Simulation summary

- IrRh [#166]: DFT (r2SCAN) bulk modulus 333 GPa, shear modulus 202 GPa, Young's modulus 505 GPa
- HfSiSe [#129]: r2SCAN+D4 density 8.70 g/cm³, energy above competing phases -51 meV/atom, states at Fermi level 0.08 per eV per atom [experiment: density = 8.65 g/cm³ (tetragonal, X-ray density)]
- MgAgAs [F-43m]: DFT (r2SCAN) energy of formation -0.39 eV per atom
- PtPdSBr2 [#8], temperature: 300, bands: hse06, carriers: electrons, doping: 19: phonons at Γ and the response to a field (r2SCAN+rVV10) static permittivity, as AMSET was given it 9.6, polar phonon's effective energy 11 meV
- CaSbS2I [#12]: hybrid DFT (HSE06) calculated band gap 1.96 eV
- LaLiGeS4 [#40]: r2SCAN+rVV10 volume 22.3 Å³ per atom
- SnSr2B6S12 [#9]: DFT (r2SCAN) volume 22.3 Å³ per atom
- Rb2NaTlI6 [Fm-3m]: r2SCAN+rVV10 volume 43.4 Å³ per atom
- SnThTl2Te4 [#12]: r2SCAN+rVV10 energy of formation -0.76 eV per atom
- PdTeSe [#156]: r2SCAN+rVV10 volume 22.0 Å³ per atom
- GaSrGeH [#156]: r2SCAN with spin-orbit coupling split-off energy of the valence edge in r2SCAN 0.177 eV, spin splitting at the valence edge in r2SCAN 0.000 meV, Rashba coefficient of the valence edge in r2SCAN 0.00 eV Å, spin splitting at the conduction edge in r2SCAN 0.000 meV, Rashba coefficient of the conduction edge in r2SCAN 0.10 eV Å
- β-ZrSi: DFT (r2SCAN) density 5.62 g/cm³, energy above competing phases -103 meV/atom, cohesive energy 6.16 eV/atom, states at Fermi level 0.24 per eV per atom [experiment: ZrSi (FeB type, Pnma): density = 5.65 g/cm³ (x-ray)]
- SrHgSbH [P3m1]: DFT (r2SCAN) volume 24.0 Å³ per atom
- YH2Br [R-3m]: r2SCAN+rVV10 density 4.55 g/cm³, energy above competing phases -17 meV/atom, cohesive energy 3.89 eV/atom
- AgCd2AlSe4 [I-42m]: r2SCAN+rVV10 energy of formation -0.72 eV per atom
- ThBiSb [P4/nmm]: DFT (r2SCAN) net moment 0.00 μB per atom
- PtPd2Mg2Na [#164]: DFT (r2SCAN) net moment 0.00 μB per atom
- Ti2AcNaO6 [#38]: rev-vdW-DF2 energy above competing phases -21 meV/atom
- LaRuBN [P4/nmm]: DFT (r2SCAN) density 7.81 g/cm³, energy above competing phases 14 meV/atom, states at Fermi level 0.46 per eV per atom
- MgCu3S8 [#148]: DFT (r2SCAN) volume 16.9 Å³ per atom
- Pb2RuC6N6 [#147]: r2SCAN+rVV10 density 4.51 g/cm³, energy above competing phases 162 meV/atom, cohesive energy 5.72 eV/atom
- YTe2 [#129]: DFT (PBEsol) energy of formation -1.22 eV per atom
- K5La4Si4O16F [I-4]: DFT (r2SCAN) volume 14.5 Å³ per atom
- Re2WRb4O12 [#147]: DFT (r2SCAN) lowest optical vibration at Γ 11 cm⁻¹